Relaxed structures from a DFT study of B on Ga's site at the Sb core of the 90° Shockley partial in GaSb (F-43m)

They can include metastable forms and reference structures, such as a clean host or a free molecule. Learned potentials proposed many of the starting structures, and made any amorphous part.

The defect in the dipole's cell (BGa287Sb288, charge +2), relaxed in r2SCAN:
576
Lattice="21.2393 -21.3152 0.0118 23.7565 21.3152 -0.032 0 0 17.3492" pbc="T T T"
Sb 22.117 -18.204 0.013
Ga 24.596 -17.307 0.012
Sb 16.973 -14.634 0.01
Sb 24.484 -14.648 0.008
Ga 19.483 -13.744 0.012
Ga 26.951 -13.715 0
Sb 11.883 -11.097 0.022
Sb 19.448 -11.08 0.007
Sb 26.918 -11.072 -0.002
Ga 21.958 -10.199 0.002
Sb 21.998 -7.537 0.002
Ga 9.31 -6.623 0.017
Ga 16.986 -6.643 0
Ga 24.507 -6.649 -0.005
Sb 9.219 -3.954 0.019
Sb 17.114 -3.98 -0.005
Ga 4.149 -3.105 0.019
Ga 19.667 -3.107 0
Sb 20.01 -0.457 0.001
Ga 1.224 0.451 0.032
Sb 22.857 3.106 -0.002
Sb 38.35 3.063 0.006
Sb 15.521 3.234 0
Ga 25.382 4.009 -0.003
Ga 40.846 4.021 -0.01
Ga 17.999 4.056 0
Sb 33.098 6.595 0.024
Sb 18.069 6.69 0.006
Sb 25.505 6.667 -0.001
Ga 28.031 7.536 0.003
Ga 35.627 7.521 -0.005
Ga 20.555 7.565 -0.002
Sb 13.121 10.185 -0.015
Sb 20.577 10.213 0.002
Sb 28.07 10.204 0
Ga 15.61 11.042 0.025
Ga 23.065 11.107 -0.007
Ga 30.586 11.094 0.013
Sb 23.024 13.765 -0.01
Sb 30.56 13.767 -0.003
Ga 18.052 14.572 -0.018
Ga 25.52 14.652 -0.011
Sb 25.405 17.314 -0.018
Ga 20.397 18.182 -0.017
Ga 34.377 -3.244 0.126
Sb 3.767 -0.447 0.097
Ga 8.596 0.432 0.081
Ga 33.074 3.899 0.065
Sb 15.58 13.678 0.066
Ga 14.951 0.672 0.331
Sb 34.966 -0.679 0.689
Ga 12.66 0.66 1.337
Sb 37.606 -0.657 1.909
Sb 13.235 -3.859 2.006
Sb 11.877 3.151 2.027
Sb 30.623 -11.096 2.143
Ga 33.112 -10.25 2.142
Sb 33.088 -7.613 2.13
Ga 13.178 -6.551 2.096
Ga 37.954 -3.278 2.147
Ga 30.793 -3.159 2.094
Ga 23.44 -3.097 2.142
Ga 15.864 -3.043 2.142
Sb 31.098 -0.504 2.119
Sb 23.73 -0.442 2.149
Ga 26.273 0.46 2.095
Ga 42.503 0.471 2.137
Sb 26.643 3.103 2.15
Ga 29.224 3.933 2.143
Ga 7.033 4.058 2.12
Ga 14.291 4.145 2.134
Ga 9.418 7.589 2.1
Ga 24.118 18.191 2.15
Sb 18.384 -18.192 2.179
Ga 20.875 -17.292 2.182
Sb 20.747 -14.638 2.177
Sb 28.185 -14.617 2.151
Ga 15.656 -13.791 2.179
Ga 23.241 -13.754 2.173
Sb 15.654 -11.102 2.171
Sb 23.199 -11.097 2.169
Ga 10.625 -10.165 2.194
Ga 18.178 -10.204 2.178
Ga 25.688 -10.202 2.171
Sb 10.639 -7.466 2.181
Sb 18.221 -7.529 2.183
Sb 25.717 -7.549 2.167
Ga 20.75 -6.654 2.172
Ga 28.211 -6.672 2.157
Sb 5.455 -3.969 2.197
Sb 20.9 -3.99 2.171
Sb 28.302 -4.017 2.16
Ga 7.967 -3.026 2.23
Sb 16.409 -0.424 2.243
Ga 18.902 0.449 2.201
Ga 5.077 0.457 2.248
Sb 4.594 3.103 2.171
Sb 19.152 3.105 2.172
Ga 36.934 3.863 2.167
Ga 21.649 4.001 2.17
Sb 29.306 6.617 2.156
Sb 36.885 6.571 2.156
Sb 21.767 6.658 2.169
Sb 14.35 6.757 2.172
Ga 31.843 7.498 2.205
Ga 16.849 7.558 2.176
Ga 24.266 7.56 2.167
Sb 16.852 10.192 2.19
Sb 24.308 10.221 2.167
Sb 31.872 10.196 2.179
Ga 19.331 11.085 2.171
Ga 26.816 11.108 2.166
Sb 19.287 13.734 2.168
Sb 26.79 13.775 2.162
Ga 21.764 14.634 2.16
Ga 29.3 14.677 2.169
Sb 21.645 17.29 2.151
Sb 23.768 20.852 2.156
Ga 35.573 -6.804 2.262
Sb 35.492 -4.172 2.326
Sb 34.289 3.009 2.292
Sb 7.667 -0.362 2.413
Ga 33.54 0.447 2.611
Sb 12.671 -0.377 3.871
Ga 12.08 -2.977 4.228
Sb 41.213 -0.465 4.241
Ga 29.87 0.437 4.244
Ga 38.637 0.452 4.194
Ga 10.677 4.104 4.226
Sb 24.476 -14.654 4.342
Sb 16.967 -14.649 4.343
Ga 19.477 -13.759 4.343
Ga 26.956 -13.767 4.336
Sb 19.445 -11.097 4.341
Sb 26.903 -11.12 4.334
Ga 29.385 -10.252 4.319
Ga 14.396 -10.158 4.329
Ga 21.953 -10.214 4.338
Sb 21.991 -7.554 4.337
Sb 29.38 -7.619 4.326
Sb 14.417 -7.463 4.303
Ga 31.877 -6.837 4.324
Ga 24.493 -6.658 4.334
Ga 16.964 -6.607 4.349
Sb 31.865 -4.222 4.284
Sb 39.18 -4.071 4.345
Sb 24.617 -4 4.33
Ga 19.643 -3.086 4.338
Ga 27.118 -3.107 4.328
Sb 27.381 -0.454 4.302
Ga 1.241 0.458 4.328
Sb 15.44 3.109 4.282
Sb 22.876 3.104 4.332
Sb 38.315 3.097 4.32
Sb 8.203 3.226 4.322
Ga 17.929 3.985 4.335
Ga 25.403 4.004 4.322
Ga 40.838 4.006 4.307
Sb 18.038 6.641 4.344
Sb 10.652 6.736 4.256
Sb 25.522 6.668 4.328
Ga 20.528 7.532 4.336
Ga 28.049 7.545 4.322
Ga 35.63 7.507 4.337
Ga 13.123 7.616 4.33
Sb 13.103 10.244 4.327
Sb 20.561 10.187 4.336
Sb 28.096 10.223 4.327
Ga 23.05 11.091 4.335
Ga 30.616 11.137 4.339
Sb 23.01 13.75 4.331
Sb 30.625 13.829 4.33
Ga 18.043 14.597 4.342
Ga 25.506 14.635 4.329
Sb 25.381 17.296 4.322
Ga 20.381 18.195 4.305
Sb 22.123 -18.203 4.35
Ga 24.602 -17.304 4.351
Sb 11.885 -11.106 4.355
Ga 9.392 -6.504 4.359
Sb 17.065 -3.933 4.357
Sb 9.415 -3.791 4.36
Ga 4.115 -3.12 4.354
Sb 3.752 -0.458 4.353
Sb 19.992 -0.437 4.42
Ga 15.153 0.435 4.393
Ga 22.541 0.452 4.357
Sb 30.44 3.052 4.357
Sb 33.094 6.591 4.407
Ga 15.611 11.04 4.361
Sb 15.587 13.669 4.396
Ga 34.275 -3.288 4.528
Ga 33.059 3.895 4.468
Ga 8.783 0.657 4.68
Sb 33.795 -0.695 5.064
Ga 11.068 0.646 5.69
Sb 31.148 -0.676 6.265
Sb 37.657 -0.505 6.432
Ga 42.481 0.455 6.415
Sb 11.825 3.137 6.373
Ga 9.425 7.576 6.443
Sb 18.355 -18.204 6.513
Ga 20.853 -17.307 6.517
Sb 20.734 -14.65 6.517
Sb 28.183 -14.612 6.521
Ga 23.23 -13.768 6.514
Ga 15.702 -13.742 6.511
Sb 15.674 -11.07 6.495
Sb 23.186 -11.11 6.511
Sb 30.627 -11.101 6.486
Ga 10.627 -10.171 6.524
Ga 18.194 -10.195 6.508
Ga 25.675 -10.222 6.501
Ga 33.112 -10.243 6.519
Sb 25.696 -7.572 6.505
Sb 33.1 -7.615 6.525
Sb 10.64 -7.473 6.523
Sb 18.233 -7.531 6.503
Ga 20.757 -6.657 6.505
Ga 28.189 -6.716 6.499
Ga 13.175 -6.554 6.492
Sb 28.255 -4.072 6.501
Sb 5.43 -4.002 6.511
Sb 20.887 -3.998 6.502
Sb 13.229 -3.86 6.479
Ga 30.742 -3.277 6.475
Ga 37.945 -3.171 6.507
Ga 7.93 -3.05 6.508
Ga 23.411 -3.1 6.502
Sb 23.753 -0.451 6.515
Ga 26.26 0.476 6.493
Sb 4.593 3.116 6.509
Sb 19.132 3.091 6.507
Sb 26.622 3.118 6.503
Ga 14.305 4.02 6.463
Ga 21.644 3.984 6.497
Ga 29.174 3.996 6.498
Ga 37.038 3.988 6.529
Ga 7.045 4.068 6.519
Sb 21.763 6.648 6.503
Sb 14.321 6.674 6.486
Sb 29.288 6.66 6.508
Sb 36.949 6.656 6.504
Ga 16.815 7.53 6.509
Ga 24.268 7.543 6.498
Ga 31.824 7.538 6.546
Sb 16.834 10.174 6.529
Sb 24.306 10.206 6.5
Sb 31.865 10.221 6.518
Ga 19.321 11.061 6.502
Ga 26.816 11.082 6.5
Sb 19.288 13.709 6.498
Sb 26.781 13.751 6.494
Ga 21.756 14.642 6.495
Ga 29.287 14.649 6.492
Sb 21.631 17.302 6.484
Ga 24.112 18.201 6.486
Sb 23.79 20.867 6.462
Ga 35.588 -6.799 6.577
Sb 35.547 -4.169 6.642
Ga 15.828 -3.009 6.552
Sb 7.336 -0.433 6.613
Ga 18.678 0.449 6.58
Ga 4.854 0.454 6.556
Sb 34.519 3.059 6.639
Sb 16.077 -0.348 6.734
Ga 35.231 0.486 6.949
Sb 11.065 -0.413 8.204
Ga 30.136 0.44 8.548
Sb 14.45 -7.513 8.641
Ga 11.727 -3.008 8.552
Sb 27.55 -0.459 8.594
Sb 41.379 -0.468 8.625
Ga 38.896 0.433 8.552
Sb 30.477 3.08 8.642
Ga 10.692 4.085 8.558
Sb 10.644 6.715 8.61
Sb 22.116 -18.206 8.687
Ga 24.596 -17.309 8.687
Sb 24.483 -14.651 8.683
Sb 16.97 -14.637 8.686
Ga 19.479 -13.748 8.688
Ga 26.951 -13.719 8.676
Sb 11.884 -11.097 8.697
Sb 19.442 -11.085 8.684
Sb 26.916 -11.076 8.673
Ga 14.407 -10.192 8.669
Ga 21.951 -10.205 8.68
Ga 29.408 -10.209 8.655
Sb 29.425 -7.564 8.669
Sb 21.987 -7.543 8.681
Ga 24.494 -6.657 8.677
Ga 31.914 -6.695 8.692
Ga 9.311 -6.623 8.691
Ga 16.989 -6.644 8.676
Sb 39.177 -4.098 8.664
Sb 9.22 -3.954 8.692
Sb 17.12 -3.981 8.674
Sb 24.62 -3.994 8.678
Sb 31.95 -4.047 8.727
Ga 4.146 -3.105 8.691
Ga 19.676 -3.109 8.684
Ga 27.128 -3.099 8.666
Sb 20.012 -0.458 8.676
Ga 1.222 0.449 8.705
Ga 22.524 0.455 8.659
Sb 8.268 3.112 8.659
Sb 22.862 3.103 8.673
Sb 38.346 3.06 8.683
Sb 15.521 3.237 8.67
Ga 25.388 4.007 8.673
Ga 40.841 4.018 8.665
Ga 17.999 4.057 8.672
Sb 33.101 6.595 8.704
Sb 18.068 6.691 8.677
Sb 25.507 6.665 8.675
Ga 28.035 7.527 8.688
Ga 35.628 7.522 8.672
Ga 13.125 7.574 8.655
Ga 20.554 7.565 8.67
Sb 13.108 10.208 8.67
Sb 20.575 10.214 8.674
Sb 28.072 10.198 8.679
Ga 15.603 11.048 8.699
Ga 23.064 11.107 8.666
Ga 30.586 11.092 8.689
Sb 15.572 13.685 8.741
Sb 23.021 13.766 8.662
Sb 30.561 13.766 8.671
Ga 18.045 14.577 8.661
Ga 25.518 14.651 8.662
Sb 25.402 17.313 8.653
Ga 20.381 18.179 8.661
Sb 3.766 -0.447 8.771
Ga 8.596 0.433 8.755
Ga 33.077 3.898 8.754
Ga 34.449 -3.256 8.86
Ga 14.951 0.673 9.003
Sb 34.971 -0.679 9.379
Ga 12.66 0.66 10.01
Sb 37.613 -0.656 10.593
Sb 13.235 -3.86 10.68
Sb 11.877 3.151 10.699
Sb 28.185 -14.618 10.828
Ga 23.241 -13.754 10.848
Sb 15.653 -11.104 10.847
Sb 23.199 -11.097 10.845
Sb 30.623 -11.097 10.819
Ga 25.688 -10.202 10.845
Sb 25.716 -7.55 10.845
Ga 28.209 -6.675 10.837
Ga 13.177 -6.551 10.771
Sb 28.304 -4.019 10.838
Ga 15.864 -3.044 10.817
Sb 31.092 -0.515 10.802
Sb 23.729 -0.442 10.826
Ga 26.274 0.459 10.762
Ga 42.507 0.471 10.814
Sb 4.594 3.103 10.845
Sb 19.152 3.106 10.845
Sb 26.642 3.101 10.831
Ga 36.928 3.856 10.846
Ga 21.649 4.001 10.842
Ga 7.034 4.057 10.796
Ga 14.291 4.145 10.805
Sb 36.884 6.567 10.833
Sb 21.767 6.658 10.841
Sb 14.35 6.758 10.842
Ga 9.418 7.588 10.776
Ga 16.848 7.559 10.847
Ga 24.266 7.559 10.841
Sb 24.307 10.221 10.839
Ga 19.331 11.085 10.843
Ga 26.815 11.108 10.84
Sb 19.287 13.734 10.841
Sb 26.79 13.775 10.835
Ga 21.764 14.634 10.834
Ga 29.3 14.677 10.842
Sb 21.645 17.29 10.822
Ga 24.118 18.191 10.821
Sb 23.771 20.852 10.833
Sb 18.386 -18.192 10.852
Ga 20.876 -17.292 10.856
Sb 20.748 -14.638 10.852
Ga 15.656 -13.794 10.855
Ga 10.625 -10.166 10.869
Ga 18.177 -10.205 10.856
Ga 33.111 -10.247 10.852
Sb 33.086 -7.61 10.872
Sb 10.639 -7.467 10.856
Sb 18.22 -7.53 10.862
Ga 20.75 -6.655 10.855
Sb 5.455 -3.969 10.868
Sb 20.899 -3.99 10.869
Ga 37.964 -3.272 10.858
Ga 30.796 -3.169 10.944
Ga 23.438 -3.096 10.865
Ga 7.967 -3.027 10.902
Sb 16.409 -0.424 10.915
Ga 18.902 0.449 10.875
Ga 5.077 0.457 10.922
Ga 29.225 3.923 10.862
Sb 29.307 6.61 10.852
Ga 31.843 7.497 10.884
Sb 16.851 10.193 10.861
Sb 31.871 10.194 10.855
Ga 35.577 -6.814 10.951
Sb 34.285 2.988 10.979
Sb 35.51 -4.186 11.063
Sb 7.667 -0.362 11.086
Ga 33.531 0.419 11.317
Sb 12.67 -0.377 12.544
Ga 12.077 -2.976 12.9
Sb 41.218 -0.463 12.92
Ga 38.642 0.454 12.874
Ga 10.677 4.1 12.9
Sb 10.653 6.732 12.93
Sb 22.125 -18.201 13.024
Ga 24.603 -17.303 13.026
Sb 24.477 -14.652 13.017
Sb 16.971 -14.647 13.018
Ga 19.481 -13.755 13.019
Ga 26.956 -13.766 13.012
Sb 11.883 -11.109 13.03
Sb 19.451 -11.093 13.017
Sb 26.904 -11.117 13.01
Ga 29.387 -10.259 12.995
Ga 14.394 -10.16 13.005
Ga 21.96 -10.209 13.015
Sb 29.378 -7.626 13.004
Sb 14.415 -7.464 12.978
Sb 22.002 -7.548 13.016
Ga 24.505 -6.651 13.016
Ga 16.962 -6.606 13.026
Ga 9.391 -6.504 13.032
Sb 39.208 -4.074 13.033
Sb 24.674 -3.997 13.035
Sb 17.058 -3.932 13.036
Sb 9.413 -3.791 13.033
Ga 4.118 -3.12 13.026
Ga 19.633 -3.085 13.023
Ga 27.197 -3.11 13.043
Sb 3.754 -0.459 13.027
Sb 27.368 -0.455 12.975
Ga 29.873 0.361 12.96
Ga 1.244 0.46 13.004
Ga 22.539 0.456 13.033
Sb 15.441 3.106 12.952
Sb 22.871 3.107 13.008
Sb 38.321 3.099 12.995
Sb 8.203 3.223 12.997
Ga 17.928 3.985 13.007
Ga 25.398 4.004 12.999
Ga 40.844 4.008 12.981
Sb 18.038 6.64 13.016
Sb 25.52 6.669 13.003
Ga 20.528 7.531 13.008
Ga 28.046 7.55 13.004
Ga 35.628 7.504 13.012
Ga 13.128 7.598 13.008
Sb 13.114 10.223 13.012
Sb 20.562 10.186 13.007
Sb 28.094 10.226 13.004
Ga 15.619 11.03 13.039
Ga 23.051 11.09 13.008
Ga 30.615 11.139 13.013
Sb 23.012 13.75 13.004
Sb 30.623 13.83 13.003
Ga 18.051 14.592 13.02
Ga 25.507 14.637 13.001
Sb 25.384 17.297 12.993
Ga 20.402 18.199 12.985
Ga 31.85 -6.79 13.054
Sb 19.991 -0.435 13.095
Ga 15.154 0.433 13.066
Sb 30.45 2.994 13.068
Ga 33.056 3.886 13.149
Sb 33.092 6.585 13.083
Sb 15.598 13.658 13.078
Sb 31.774 -4.156 13.23
Ga 34.249 -3.313 13.249
Ga 8.783 0.655 13.354
Sb 33.754 -0.738 13.779
Ga 11.068 0.644 14.365
Sb 31.077 -0.953 14.957
Sb 11.826 3.134 15.048
B 30.781 -3.268 15.136
Sb 37.641 -0.505 15.1
Ga 42.486 0.459 15.092
Ga 14.308 4.007 15.138
Ga 9.427 7.571 15.118
Sb 23.794 20.868 15.138
Sb 18.362 -18.199 15.188
Ga 20.86 -17.299 15.192
Sb 20.744 -14.639 15.191
Sb 28.183 -14.613 15.196
Ga 23.241 -13.751 15.189
Ga 15.704 -13.74 15.185
Sb 15.676 -11.068 15.17
Sb 23.209 -11.087 15.186
Sb 30.628 -11.107 15.161
Ga 33.117 -10.262 15.195
Ga 10.625 -10.171 15.198
Ga 18.197 -10.193 15.182
Ga 25.703 -10.182 15.175
Sb 33.108 -7.637 15.202
Sb 10.638 -7.473 15.197
Sb 18.235 -7.529 15.177
Sb 25.749 -7.519 15.179
Ga 20.759 -6.654 15.179
Ga 13.172 -6.554 15.167
Ga 28.254 -6.634 15.171
Sb 5.43 -4.001 15.186
Sb 20.895 -3.995 15.176
Sb 28.553 -3.969 15.17
Sb 13.223 -3.86 15.153
Ga 37.961 -3.168 15.182
Ga 7.93 -3.051 15.182
Ga 23.423 -3.1 15.177
Ga 15.818 -3.008 15.227
Sb 23.75 -0.449 15.191
Ga 4.855 0.454 15.231
Ga 26.255 0.476 15.171
Sb 4.592 3.116 15.184
Sb 19.128 3.093 15.181
Sb 26.619 3.118 15.179
Ga 21.639 3.988 15.172
Ga 29.174 3.987 15.175
Ga 37.046 3.992 15.202
Ga 7.045 4.066 15.193
Sb 14.328 6.658 15.16
Sb 21.761 6.65 15.177
Sb 29.288 6.654 15.182
Sb 36.952 6.659 15.179
Ga 16.818 7.524 15.185
Ga 24.265 7.544 15.172
Ga 31.821 7.539 15.218
Sb 16.842 10.166 15.205
Sb 24.305 10.207 15.174
Sb 31.863 10.221 15.191
Ga 19.327 11.056 15.177
Ga 26.813 11.089 15.173
Sb 19.297 13.703 15.173
Sb 26.78 13.756 15.168
Ga 21.763 14.641 15.17
Ga 29.287 14.65 15.167
Sb 21.648 17.302 15.16
Ga 24.124 18.203 15.162
Ga 35.594 -6.811 15.255
Sb 35.573 -4.183 15.324
Sb 7.336 -0.434 15.289
Ga 18.677 0.451 15.255
Sb 34.528 3.064 15.309
Sb 16.075 -0.346 15.409
Ga 35.209 0.488 15.622
Sb 11.065 -0.413 16.88
Sb 31.841 -3.974 17.127
Ga 11.725 -3.008 17.228
Ga 30.138 0.373 17.188
Ga 38.888 0.434 17.218
Ga 10.692 4.083 17.233
Ga 14.406 -10.192 17.343
Ga 29.41 -10.211 17.328
Sb 29.426 -7.565 17.339
Sb 14.448 -7.512 17.314
Ga 31.892 -6.647 17.314
Sb 39.199 -4.101 17.328
Sb 24.681 -3.991 17.32
Ga 27.213 -3.102 17.294
Sb 27.543 -0.455 17.275
Sb 41.374 -0.466 17.296
Ga 22.522 0.459 17.333
Sb 30.487 3.032 17.288
Sb 8.267 3.11 17.334
Sb 10.645 6.711 17.286
Ga 13.131 7.555 17.327
